DFT results

## monoclinic zirconium oxide in #14, complex formed by C at the O position and a H interstitial defect
PBE0 results
remark: C_O–H_i(+7) may not be converged; C_O–H_i(+5) may not be converged
charge-state transition level (7+/5+) referenced to the VBM: 2.53 eV

## ordered Ga0.25Al0.75N in #8, Al-site vacancy, Wyck. 2a, frac. coords. 0.75 0 0.08
HSE results
charge-state transition level (2−/3−) referenced to the VBM: 2.75 eV
charge-state transition level (2−/3−) under the CBM: 2.14 eV

## rubidium niobate in #99, Mo at the Nb position
HSE results
remark: further charges may be stable
charge-state transition level (+/0) referenced to the VBM: 2.26 eV
charge-state transition level (+/0) under the CBM: 0.80 eV

## palladium thiophosphate in #164, Cu interstitial defect
HSE results
charge-state transition level (+/0) referenced to the VBM: 2.09 eV
charge-state transition level (+/0) under the CBM: 0.51 eV

## half-Heusler HoPdBi, H interstitial defect
HSE results
remark: 4f levels left out
charge-state transition level (0/−) referenced to the VBM: 0.00 eV
charge-state transition level (0/−) under the CBM: 0.14 eV

## zinc-blende ZnTe, Te-on-Zn antisite
DD-RSH-CAM results
charge-state transition level (2+/+) referenced to the VBM: 0.35 eV
charge-state transition level (2+/+) under the CBM: 2.46 eV
charge-state transition level (+/0) referenced to the VBM: 0.73 eV
charge-state transition level (+/0) under the CBM: 2.08 eV
charge-state transition level (0/−) referenced to the VBM: 1.67 eV
charge-state transition level (0/−) under the CBM: 1.14 eV

## alpha-Al2O3 in R-3c, Fe on Al's site
HSE results
charge-state transition level (2+/+) referenced to the VBM: 0.58 eV
charge-state transition level (2+/+) under the CBM: 7.53 eV
charge-state transition level (+/0) referenced to the VBM: 1.11 eV
charge-state transition level (+/0) under the CBM: 7.00 eV
charge-state transition level (0/−) referenced to the VBM: 4.26 eV
charge-state transition level (0/−) under the CBM: 3.85 eV

## CuMg2AlSe4 in #121, Mg-on-Cu antisite
r2SCAN with HSE06 band edges results
charge-state transition level (+/0) referenced to the VBM: 2.67 eV
charge-state transition level (+/0) under the CBM: 0.05 eV